Calculated properties

Task: estimate the rev-vdW-DF2 result for tetragonal ordered Ge0.25Si0.75O2 (P-4m2, #115).
Answer: electron band mass 0.72 m0

Q: What does PBE give for rhombohedral ordered Cd0.5Zn0.5MnTe2 (R3m, #160) (+1.6% axial strain along [11-20] at fixed cross-section) (remark: doubtful)?
A: The electron band mass is 0.80 m0.

Q: What does LAK give for monoclinic Pb2HfSnO6 (C2/m, #12)?
A: The electron band mass is 0.34 m0.

Q: What does PBEsol give for trigonal CaCd2P2 (P-3m1, #164) (biaxial ε∥ = +1%, (0001) plane)?
A: The electron band mass is 0.13 m0.

Task: estimate the rev-vdW-DF2 result for α-beryllium dichloride (Ibam, #72).
Answer: electron band mass 0.64 m0

Q: What does PBEsol give for tetragonal Pb2CuTeO6 (I4/m, #87) (biaxial ε∥ = -1%, (001) plane) (remark: doubtful)?
A: The electron band mass is 1.96 m0.

Q: What does r²SCAN give for rhombohedral ordered Cd0.5Mg0.5O (R-3m, #166)?
A: The electron band mass is 0.25 m0.

Task: estimate the PBEsol result for orthorhombic BaPbZr2O6 (Pmm2, #25).
Answer: electron band mass 0.67 m0

Q: What does PBE+D3(BJ) give for monoclinic AlTaCl8 (P2, #3) (remark: doubtful)?
A: The electron band mass is 4.17 m0.

Q: What does r²SCAN give for monoclinic RbBSe3 (P21/c, #14) (biaxial ε∥ = -0.8%, (100) plane)?
A: The electron band mass is 1.02 m0.

Q: What does LDA give for trigonal Pb2SnI6 (P3m1, #156)?
A: The electron band mass is 0.32 m0.

Task: estimate the PBE result for hexagonal lanthanum sesquioxide (under uniaxial strain of +1% in the [1-100] direction) (remark: doubtful).
Answer: electron band mass 1.50 m0